DFT results

We ran r²SCAN on monoclinic Rb3AgF6 (rubidium silver fluoride) (space group P21/c, no. 14) and found that its Bader volume averaged over Rb sites is 26.4 Å^3, its Bader volume averaged over Ag sites is 12.5 Å^3 and its Bader volume averaged over F sites is 17.2 Å^3.

We ran r²SCAN on monoclinic Sr-Ca-Rh compound SrCa3Rh (space group Pm, no. 6) and found that its E_form is -0.20 eV atom⁻¹.

We ran r2SCAN+rVV10 shifted to the HSE06 gap on monoclinic SbXe2F9 (space group Cc, no. 9) and found that its RI at 589 nm (vibration direction 13° from a) is 1.48, its refractive index along the b axis at 589 nm is 1.66 and its refractive index at 589 nm at 27° to the c axis is 1.75.

We ran r²SCAN on tetragonal Co-Cu-Ga compound CoCuGa2 (space group P4/mmm, no. 123) and found that its V/N is 12.4 Å3/atom.

When trigonal TlGaMo2O8 (thallium gallium molybdenum oxide) (space group P-3m1, no. 164) is calculated with r²SCAN, the in-plane (ab) electron effective mass is 2.5 mₑ and the electron effective mass along c is 7.8 mₑ.

When tetragonal NdTe2 (neodymium telluride) (space group P4/nmm, no. 129) is calculated with r2SCAN+rVV10, the reflectance at 450 nm is 37 %, the reflectance at 550 nm is 25 %, the reflectance at 633 nm is 27 % and the reflectance at 650 nm is 28 %.

We ran r2SCAN+rVV10 on cubic Ba3ZnO (barium zinc oxide) (space group Pm-3m, no. 221) and found that its mean Bader effective charge QB of Ba is 1.07 e, its mean Bader effective charge QB of Zn is -1.71 e and its mean Bader effective charge QB of O is -1.49 e.

When tetragonal La2RhIr3As4 (lanthanum rhodium iridium arsenide) (space group P-4m2, no. 115) is calculated with r²SCAN, the Bader volume averaged over La sites is 20.3 Å^3, the Bader volume averaged over Rh sites is 18.2 Å^3, the Bader volume averaged over Ir sites is 20.7 Å^3 and the Bader volume averaged over As sites is 16.6 Å^3.

When BaPdTe (space group I41md) is calculated with r2SCAN+rVV10 shifted to the HSE06 gap, the computed blueshift of the absorption onset from the bandgap is 0.14 eV, the direct-transition absorption onset at α = 10 × 10⁴ cm⁻¹ is 1.89 eV, the direct contribution to the absorption coefficient at 589 nm is 10 per μm and the η_max of an ideal 0.5 μm thick solar cell (direct transitions only) is 28.1 %.

We ran r²SCAN on orthorhombic Ti-Ni-Zn compound Ti2Ni2Zn (space group Immm, no. 71) and found that its Ti 3d partial density of states at the Fermi level per eV per Ti atom is 1.57, its Ni 3d partial density of states at the Fermi level per eV per Ni atom is 0.63 and its Zn 3d partial density of states at the Fermi level per eV per Zn atom is 0.015.

When Rb3In3RhO8 (space group R-3m) is calculated with HSE, the computed electronic band gap is 1.47 eV.

We ran r²SCAN on tetragonal Sc2MnCuC (scandium manganese copper carbide) (space group P4/mmm, no. 123) and found that its E_form is -0.37 eV atom⁻¹.

When monoclinic Li4TaVO6 (lithium tantalum vanadium oxide) (space group C2, no. 5) is calculated with r2SCAN+U, the Vzz at the Ta nucleus is 6.74 ×10²¹ V/m², the Ta quadrupolar asymmetry parameter ηQ is 0.22, the magnitude of the Ta quadrupole coupling constant is 516 MHz, the Ta NQR frequency ν_NQR (highest line) is 110 MHz, the Vzz at the V nucleus is -7.66 ×10²¹ V/m² and the V quadrupolar asymmetry parameter ηQ is 0.08.

We ran r²SCAN on monoclinic Fe-Pt-Zn compound Fe5Pt6Zn (space group C2/m, no. 12) and found that its mean Bader effective charge QB of Fe is 0.80 e, its mean Bader effective charge QB of Pt is -0.77 e and its mean Bader effective charge QB of Zn is 0.61 e.

When monoclinic Mg-Ag-Au compound Mg2Ag3Au2 (space group C2/m, no. 12) is calculated with r²SCAN, the lightness in the CIE L*a*b* color space is 92, the CIELAB a* is 0.00, the b* coordinate in CIELAB colour space is 10 and the CIE 1976 a,b chroma is 10.

We ran r2SCAN+rVV10 on monoclinic ordered Cs0.5K1.5TlCl3 (space group C2/m, no. 12) and found that its 5p-projected electron count per Cs site in the occupied bands is 6.0, its centre of gravity of the occupied Cs 5p states with respect to the top of the valence band is -6.47 eV, its 3p-projected electron count per K site in the occupied bands is 6.0, its centre of gravity of the occupied K 3p states with respect to the top of the valence band is -11.61 eV, its 6s-projected electron count per Tl site in the occupied bands is 1.9 and its centre of gravity of the occupied Tl 6s states with respect to the top of the valence band is -2.94 eV.